Calculated properties

[rev-vdW-DF2] single Ge-for-Zr substitution 1.1 Å under the terminating Si plane of ZrSi₂(021), axes c < a < b, Ge relaxes off the site (remark: this method missed its lab check on pure metals; metastable, as a structure with a displaced host atom lies lower): substitution energy (Ge taken from solid Ge, Zr returned to solid Zr) = 3.30 eV
[DFT (r2SCAN)] single oxygen vacancy with an added NH unit near the amorphous HfO₂/amorphous In₂O₃ heterointerface, distance from interface 1 into the amorphous HfO₂: 1.0 Å (remark: one site in one model; a lower structure may be missing; the passivant doesn't stay bonded at the defect; its depth differs with its charge; not checked against measurements): binding energy (positive if bound) relative to a free NH radical (Fermi level at the VBM of amorphous In2O3) = 3.77 eV, binding energy (positive if bound) relative to a free NH radical (Fermi level at mid-gap of amorphous In2O3) = 2.69 eV
[transition-state theory on HSE06-D3(BJ)//r2SCAN+rVV10 with a CCSD(T) cluster correction] Si(111) covered with adsorbed hydrogen, reaction SiHCl(g) + H* → SiH2Cl* (insertion in a surface bond) at a surface Si atom, calculated in a cell of 1.15 square nanometers (remark: not checked against measurements): log10 of the rate of crossing the barrier in s⁻¹ (from the gas at 1 Torr, per free site, 400 °C) = 4.6, log10 of the rate of crossing the barrier in s⁻¹ (from the gas at 1 Torr, per free site, 600 °C) = 4.0, log10 of the rate of crossing the barrier in s⁻¹ (from the gas at 1 Torr, per free site, 800 °C) = 3.6, log10 of the rate of crossing the barrier in s⁻¹ (from the gas at 1 Torr, per free site, 1000 °C) = 3.4
[HISS] InGaZnO4 (P2/m), Ga on Zn's site next to a vacancy of O, with its cations ordered, on the O site with 2 Ga + 2 Zn neighbours at a mean 1.99 Å, net spin 1 μB at charge +2 and 0 μB at charge +1, in a metastable form at charge +2 (remark: one charge is never the lowest (negative U); the pair isn't bound at some charges; such barriers missed their lab check, and real ones can be far lower): classical capture barrier from the configuration-coordinate curves (electron capture at charge +2) = 0.06 eV, Marcus capture barrier (electron capture at charge +2) = 0.02 eV, classical capture barrier from the configuration-coordinate curves (hole capture at charge +1) = 0.14 eV, Marcus capture barrier (hole capture at charge +1) = 0.17 eV
[rev-vdW-DF2//r2SCAN+rVV10] unpassivated MgO(100) surface, reaction Mg* + Hacnac(g) → Mg(acnac)* + H* (on O) (acnac = 4-iminopent-2-en-2-olate) at a top Mg atom (originally bonded to 5 O), simulation cell with a 1.41 nm² cross-section parallel to the surface (remark: not checked against measurements): reaction energy of the ligand's uptake = -0.72 eV
[RPBE//r2SCAN+rVV10] otherwise clean Si(001)-(2×1) with a Ge top layer, reaction SiH2* → SiH* + H* (decomposition of an adsorbed fragment; the group's H moves to a surface Ge atom that is bonded to its site) bridging neighbouring atoms of two dimers in one row (Ge and Ge), cell cross-section 2.36 nm² parallel to the surface (remark: r2SCAN+rVV10 missed its lab check on barriers; the reference surface relaxed to a lower form): activation barrier = 1.21 eV, reverse barrier = 0.76 eV
[rev-vdW-DF2] an adlayer of RuCp on Al-terminated RuAl(100), 1.61 nm² cell (remark: not checked against measurements): mean formation energy per adsorbate (0.6 per nm², against Ru(s), CH4(g) and H2(g)) = 4.78 eV, mean formation energy per adsorbate (1.2 per nm², against Ru(s), CH4(g) and H2(g)) = 4.73 eV, mean formation energy per adsorbate (1.9 per nm², against Ru(s), CH4(g) and H2(g)) = 4.70 eV, mean formation energy per adsorbate (2.5 per nm², against Ru(s), CH4(g) and H2(g)) = 4.71 eV, mean formation energy per adsorbate (3.1 per nm², against Ru(s), CH4(g) and H2(g)) = 4.79 eV, mean formation energy per adsorbate (3.7 per nm², against Ru(s), CH4(g) and H2(g)) = 4.92 eV
[RPBE on r2SCAN geometries] CoSi2 (Fm-3m), dissolved Pt, rich limits set by the pure elements or spontaneous vacancies, ignoring other compounds (remark: the same calculation in r2SCAN missed its lab check; this route is in doubt): equilibrium activation energy of diffusion by Si vacancies, from its most stable site (Co-rich) = 3.05 eV, equilibrium activation energy of diffusion by Si vacancies, from its most stable site (Si-rich) = 5.08 eV
[PBEsol ΔSCF on r2SCAN+rVV10 geometries] bare NiSi(010), in the setting Pnma, whose b is the shortest axis, C atom (bonded to 3 H and C) of intact adsorbed EtCOOH, coverage 0.89 per nm² (remark: its lab check passed, but had no case like this; the thin slab distorts; the surface is metastable, as it has a lower form; at best metastable, as a reacted form is lower; a bond of the surface opens): core-level C 1s binding energy (from the Fermi level, calibrated to one measured line) = 284.39 eV
[ωB97M-V//ωB97X-D3(BJ)] gas-phase dissociation Ge(NHMe)4 → Ge(NHMe)3 + NHMe (remark: not checked against measurements): bond dissociation energy at 0 K = 3.43 eV
[B3LYP-D4/C-PCM with no outer waters] aqueous [Si(C7H5O3)(OH)3], tetrahedral, singlet, ligand bound by 1 carboxyl O, protonated at phenolic O; ligand, in any protonation state: salicylate: O-H bond length of the most positive H = 0.969 Å, zero-point energy = 398.2 kJ/mol, coordination number of Si = 4
[PBE0-D3(BJ)//ωB97X-D3(BJ)] gas-phase reaction B(CH₃)₃ + HCOOH → B(CH₃)₂(OCHO) + CH₄: reaction enthalpy at 298 K = -104.0 kJ/mol
[r2SCAN+rVV10] t-ZrO₂ (112) slab in vacuum (P42/nmc, 8 cation layers), Miller indices referred to a 3.6 × 3.6 × 5.2 Å cell, under +1.5% biaxial strain, clean surfaces (remark: not checked against measurements; it may have no barrier to the lower form; only metastable): spacing between cation layers 1 and 2 (counted from the surface, mean of both faces) = 1.627 Å, spacing between cation layers 2 and 3 (counted from the surface, mean of both faces) = 1.842 Å, spacing between cation layers 3 and 4 (counted from the surface, mean of both faces) = 1.752 Å, spacing between cation layers 4 and 5 (counted from the surface, mean of both faces) = 1.831 Å
[scalar-relativistic MP2] neutral Si atom interacting with a neutral Cr atom in vacuum, lowest state found, head-on (180° c.m. scattering), c.m. energies (remark: not checked against measurements): distance of closest approach (at 3000 eV) = 0.2914 Å
[optB88-vdW//r2SCAN+rVV10] amorphous Si₃N₄ with surface densities of 4.3 NH₂ and 4.3 NH per nm², (2,4-dimethylpentadienyl)(ethylcyclopentadienyl)ruthenium adsorbed on a full inhibitor layer of acetic acid (bound by AcOH + NH2* → C2H3O2* + NH3; 4.3 per nm²), cell footprint 1.16 nm² (remark: not checked against measurements; one patch of a glass that a learned potential made; the slab has a lower form): molecular adsorption energy (negative if bound) = -1.20 eV
[HSE06 ΔSCF on r2SCAN geometries] α-aluminum(III) oxide (R3̄c, no. 167), Mg–C complex (Mg_Al–C_Al), charge 0, atom: Mg with 6 O at 1.93 to 2.09 Å, part of the defect (remark: such values missed their lab check, which had only other elements; the frozen core may make Mg's shifts 10 to 20% too large): core-level Mg 2p binding-energy shift (relative to Mg on Al's site at charge -1) = 0.85 eV